Compound  Symmetry  System  Method  Remark  Result
chalcopyrite-type CuPN2  -  point defect Li(Cu)  r2SCAN with HSE06 band edges  -  unpaired-electron count n_unp at a net charge of +1 1; unpaired-electron count n_unp at a net charge of 0 0.00
Ba3Te2O9  P63/mmc, #194  point defect Y(Ba), 4f site at (1/3, 2/3, 0.56)  r2SCAN with HSE06 band edges  -  unpaired-electron count n_unp at a net charge of +1 0.00; unpaired-electron count n_unp at a net charge of 0 1; unpaired-electron count n_unp at a net charge of -1 0.00
CaGe4O9  C2, #5  point defect V(Ca)  r2SCAN with HSE06 band edges  -  unpaired-electron count n_unp at a net charge of +2 2; unpaired-electron count n_unp at a net charge of +1 1; unpaired-electron count n_unp at a net charge of 0 0.00; unpaired-electron count n_unp at a net charge of -1 1; unpaired-electron count n_unp at a net charge of -2 0.00
Bi4Se3S3  Pmc21, #26  point defect Mn(Bi), on the 2b lattice site at 0.5, 0.42, 0.97  r2SCAN+rVV10 with HSE06 band edges  -  unpaired-electron count n_unp at a net charge of +3 3
cubic Y2O3  Ia-3  H on O's site  r2SCAN with HSE06 band edges  -  unpaired-electron count n_unp at a net charge of +1 0.00; unpaired-electron count n_unp at a net charge of 0 1; unpaired-electron count n_unp at a net charge of -1 0.00
AlY3O6  Cmc21, #36  point defect Mg(Al)  r2SCAN with HSE06 band edges  further charges may be stable  unpaired-electron count n_unp at a net charge of 0 1; unpaired-electron count n_unp at a net charge of -1 0.00
platinum(II) sulfide (PtS)  P42/mmc, #131  point defect N(S)  r2SCAN with HSE06 band edges  -  unpaired-electron count n_unp at a net charge of +1 0.00; unpaired-electron count n_unp at a net charge of 0 1; unpaired-electron count n_unp at a net charge of -1 0.00
In2O(PO4)  P-1  C on O's site, site 2i at 0.21 0.18 0.71  r2SCAN with HSE06 band edges  -  unpaired-electron count n_unp at a net charge of 0 0.00; unpaired-electron count n_unp at a net charge of -1 1; unpaired-electron count n_unp at a net charge of -2 0.00
BeZnTe2  Pmn21, #31  point defect V(Zn)  r2SCAN+rVV10 with HSE06 band edges  further charges may be stable  unpaired-electron count n_unp at a net charge of -1 1; unpaired-electron count n_unp at a net charge of -2 0.00
Ti3Sr2O8  C2/m, #12  point defect Nb(Ti), Wyckoff position 4h (0, 0.27, 0.5)  r2SCAN with HSE06 band edges  further charges may be stable  unpaired-electron count n_unp at a net charge of +1 0.00; unpaired-electron count n_unp at a net charge of 0 1
tetragonal strontium magnesium molybdate  -  point defect Mo(Mg)  r2SCAN with HSE06 band edges  further charges may be stable  unpaired-electron count n_unp at a net charge of +4 0.00; unpaired-electron count n_unp at a net charge of +3 1; unpaired-electron count n_unp at a net charge of +1 3
NaKS  Pnma, #62  point defect P(S)  r2SCAN with HSE06 band edges  -  unpaired-electron count n_unp at a net charge of +3 0.00; unpaired-electron count n_unp at a net charge of +1 2; unpaired-electron count n_unp at a net charge of 0 1; unpaired-electron count n_unp at a net charge of -1 0.00